orthorhombic AlAgPd$_{14}$ (Amm2, No. 38) by r²SCAN => maximum ρλ over the transport axes 16.2 ×10⁻¹⁶ Ω m², spin polarization of the current 11 %
orthorhombic ScB$_{12}$C$_2$ (Imma, No. 74) by r²SCAN => maximum ρλ over the transport axes 75.3 ×10⁻¹⁶ Ω m²
monoclinic Y$_2$Sb$_2$O (C2/m, No. 12) by r2SCAN+rVV10 => maximum ρλ over the transport axes 308 ×10⁻¹⁶ Ω m²
hexagonal Ru$_2$La$_2$I (P6$_3$/mmc, No. 194) by r2SCAN+rVV10 => maximum ρλ over the transport axes 428 ×10⁻¹⁶ Ω m², spin polarization of the current -22 %